Calculated properties

InNbC2 (No. 186), +1.2% biaxial strain in the (11-20) plane; PET-OMat-S (machine-learned potential); strain energy E_s 2.923 meV per atom; average of the two in-plane principal stresses (tension taken as positive) 2.442 GPa
Ga2SeS (No. 164), P-3m1 order with 17% unlike pairs; PBE+D3(BJ); energy per atom referenced to the P-6m2 atomic arrangement -0.166 meV per atom
Ga3As2Sb (C2221); PET-OMat-S (machine-learned potential); formation energy per atom -0.25 eV/atom
Pb2ZrTiO6 (No. 107), +2.4% uniaxial strain along [001]; GGA-PBEsol (remark: without LO-TO splitting); maximum zone-center phonon frequency (no LO-TO splitting) 794 cm⁻¹